DFT results

PdNiAgIn2 [P3m1], at 8 GPa
functional: DFT-PBEsol
density of states N(E) averaged over approximately EF ± 0.2 eV: 0.507 states/eV per atom
direction-averaged ωp: 6.428 eV
ħω_p,ab: 6.837 eV
Drude ħω_p (c-axis component): 5.519 eV
orientation-averaged ρλ product: 9.146 10⁻¹⁶ Ω m²
in-plane ρ0 × λ (⊥ c): 8.471 10⁻¹⁶ Ω m²

rhombohedral BeCs4P2 [R-3m, no. 166]
functional: MACE-MPA-0 (machine-learned potential)
remark: without LO-TO splitting
maximum zone-center phonon frequency (no LO-TO splitting): 895 cm⁻¹

LaNi2P2 [I4/mmm], at 7.5 GPa
functional: MS0
remark: doubtful: the cell isn't fully relaxed
density of states N(E) averaged over approximately EF ± 0.2 eV: 0.345 states/eV per atom

InGa2P3 [I-4m2], at 8 GPa
functional: hybrid DFT (HSE06)
theoretical minimum direct energy gap: 2.245 eV

orthorhombic SrHN [Cmcm, no. 63]
functional: DFT-PBEsol
electron effective mass: 0.30 m0

orthorhombic AuCo2Fe2Ti [Imm2, no. 44], (001)-plane biaxial strain: +2%
functional: rev-vdW-DF2
remark: doubtful
density of states N(E) averaged over approximately EF ± 0.2 eV: 0.806 states/eV per atom
spin polarization near the Fermi level: -46.47 %
highest spin moment of any atom: 2.333 Bohr magnetons

In3GaP2Sb2 [Cm], at 2 GPa
functional: DFT (r2SCAN)
wavenumber of the lowest-lying optical phonon at the Brillouin zone centre (negative if imaginary): 32.01 cm⁻¹

tetragonal AgCuCa10 [I4/mmm, no. 139], (110)-plane biaxial strain: -2.4%
functional: DFT (LDA)
density of states N(E) averaged over approximately EF ± 0.4 eV: 1.009 states/eV per atom
strain energy: 5.628 meV/atom
average in-plane normal stress (+ tensile, − compressive): -1.282 GPa

tetragonal Al2Co2Ti [I4/mmm, no. 139], at p = 6 GPa
functional: DFT-PBEsol
a-axis lattice constant: 2.719 Å
c-axis lattice parameter: 16.94 Å
crystallographic density Dx: 5.824 g cm⁻³
average nearest-neighbor distance: 2.475 Å
minimum first-shell distance around Co: 2.377 Å
distance from cobalt to the furthest atom in its first coordination sphere: 2.917 Å

tetragonal Al3CoAg2 [P4/mmm, no. 123]
functional: DFT (r2SCAN)
magnetic moment per atom: 0.13 μB per atom

monoclinic CdAg2SiSeTe3 [Cm, no. 8], (100)-plane biaxial strain: -1.2%
functional: HISS
theoretical energy band gap: 1.56 eV

Ca2NiAuN [P4/mmm]
functional: DFT (r2SCAN)
formation energy: -0.77 eV atom⁻¹

tetragonal Al2W2Ti [P4/mbm, no. 127]
functional: AM05
density of states N(E) averaged over approximately EF ± 0.2 eV: 0.368 states/eV per atom

tetragonal ZnPtTi4 [P4/mmm, no. 123]
functional: LAK
formation energy: -0.47 eV atom⁻¹

tetragonal Sn2Mn2Sr [I4/mmm, no. 139]
functional: PBEsol+SOC
magnetic moment per atom: 0.00 μB per atom

monoclinic SbInSe2 [Cm, no. 8]
functional: DFT (LDA)
theoretical minimum direct energy gap: 0.606 eV